| crystal | space group | case | method | largest shift of a host atom [Å] |
|---|---|---|---|---|
| InGa5Al2Sb8 | P1 | neutral Ga interstitial, 32-atom cell | DFT-r2SCAN | 0.101 |